DFT results

DFT-LDA run on KNa4CuO2Se in P4/mmm, tetragonal, +1.5% uniaxial strain along [001] finished: energy relative to the unstrained cell = 1.290 meV/atom, uniaxial stress, positive in tension = 1.409 GPa
DFT (PBEsol) run on In2Al3P4Sb in R3m, +2% biaxial strain in the (11-20) plane, other dimensions held finished: energy relative to the unstrained cell = 9.662 meV/atom, mean in-plane stress, positive in tension = 3.093 GPa
DFT-LDA run on α-quartz SiO2 in P3221, +6.75% shear strain between [1-100] and [0001] finished: energy relative to the unstrained cell = 9.769 meV/atom, shear stress = 3.838 GPa
DFT (PBEsol) run on AcLaTl2Se2S2 in P2/m, monoclinic, +0.75% shear strain between [010] and [100] finished: energy relative to the unstrained cell = 0.130 meV/atom, shear stress = 0.182 GPa
PET-OMat-S (machine-learned potential) run on FeNbF6 in Fm-3m, cubic, +1% biaxial strain in the (001) plane, other dimensions held finished: energy relative to the unstrained cell = 1.855 meV/atom, mean in-plane stress, positive in tension = 1.673 GPa
vdW-DF-C09 run on zinc-blende ZnSe, +1.12% shear strain between [110] and [001] finished: energy relative to the unstrained cell = 0.197 meV/atom, shear stress = 0.446 GPa
PET-OMAD-S (machine-learned potential) run on Hf2MoSiC4 in P3m1, +2.25% uniaxial strain along [1-100], other dimensions held finished: energy relative to the unstrained cell = 5.228 meV/atom, uniaxial stress, positive in tension = 5.378 GPa
CHGNet 0.3.0 (machine-learned potential) run on Cr3Si-type V3Pt, -0.75% uniaxial strain along [110] finished: energy relative to the unstrained cell = -0.042 meV/atom, uniaxial stress, positive in tension = -0.091 GPa
DFT (r2SCAN) run on BaMgPH in P6_3mc, hexagonal, -1% biaxial strain in the (0001) plane finished: energy relative to the unstrained cell = 1.523 meV/atom, mean in-plane stress, positive in tension = -1.066 GPa
DFT (r2SCAN) run on LiO (lithium peroxide) in P4_2/mnm, tetragonal, +1.6% uniaxial strain along [100], other dimensions held finished: energy relative to the unstrained cell = 0.394 meV/atom, uniaxial stress, positive in tension = 0.837 GPa
MACE-MPA-0+D3(BJ) (machine-learned potential) run on PdF4 (palladium tetrafluoride) in Fdd2, orthorhombic, +2.4% biaxial strain in the (001) plane finished: energy relative to the unstrained cell = 3.764 meV/atom, mean in-plane stress, positive in tension = 1.889 GPa
GAM run on Ga4AlAs3Sb2 in R3m, +2.4% biaxial strain in the (10-10) plane finished: energy relative to the unstrained cell = 8.784 meV/atom, mean in-plane stress, positive in tension = 2.272 GPa
BLYP run on Mg2Cd3S3Se2 in R3m, +3% biaxial strain in the (0001) plane finished: energy relative to the unstrained cell = 13.55 meV/atom, mean in-plane stress, positive in tension = 2.585 GPa
MACE-MPA-0 (machine-learned potential) run on Ni3SnN in Pm-3m, cubic, +1.5% biaxial strain in the (111) plane finished: energy relative to the unstrained cell = 2.536 meV/atom, mean in-plane stress, positive in tension = 2.308 GPa
DFT (PBEsol) run on AgC2N3 in Pnma, +1% biaxial strain in the (001) plane finished: energy relative to the unstrained cell = 0.127 meV/atom, mean in-plane stress, positive in tension = 0.190 GPa
PBEsol+D3(BJ) run on Ba2BeN2 in I4/mmm, tetragonal, -0.75% uniaxial strain along [100] finished: energy relative to the unstrained cell = 0.301 meV/atom, uniaxial stress, positive in tension = -0.672 GPa
DFT (PBEsol) run on FeSi-type ruthenium monosilicide in P2_13, cubic, -3% uniaxial strain along [001] finished: energy relative to the unstrained cell = 8.410 meV/atom, uniaxial stress, positive in tension = -7.171 GPa
MACE-MPA-0 (machine-learned potential) run on LiSb3O4Cl2 in Amm2, orthorhombic, +2% biaxial strain in the (100) plane finished: energy relative to the unstrained cell = 4.222 meV/atom, mean in-plane stress, positive in tension = 1.926 GPa
PET-OMat-S (machine-learned potential) run on ordered Cs0.5Rb0.5HS in Pm, monoclinic, -0.75% biaxial strain in the (100) plane finished: energy relative to the unstrained cell = 0.200 meV/atom, mean in-plane stress, positive in tension = -0.138 GPa
DFT (PBEsol) run on ordered In0.75Al0.25P0.75Sb0.25 in R3m, rhombohedral, +1.12% shear strain between [0001] and [11-20] finished: energy relative to the unstrained cell = 0.251 meV/atom, shear stress = 0.277 GPa
CHGNet 0.3.0 (machine-learned potential) run on ordered Ta0.5Nb0.5PtPd4 in C2/m, monoclinic, +4.5% uniaxial strain along [100], other dimensions held finished: energy relative to the unstrained cell = 17.15 meV/atom, uniaxial stress, positive in tension = 7.136 GPa
DFT (r2SCAN) run on B2NP in P-4m2, tetragonal, +1.5% biaxial strain in the (110) plane finished: energy relative to the unstrained cell = 6.426 meV/atom, mean in-plane stress, positive in tension = 8.095 GPa
AM05 run on rhombohedral potassium niobium oxide, +2% biaxial strain in the (11-20) plane finished: energy relative to the unstrained cell = 6.326 meV/atom, mean in-plane stress, positive in tension = 4.043 GPa
DFT (r2SCAN) run on rhombohedral BaTiO3 in R3m, +0.8% biaxial strain in the (11-20) plane finished: energy relative to the unstrained cell = 1.315 meV/atom, mean in-plane stress, positive in tension = 1.988 GPa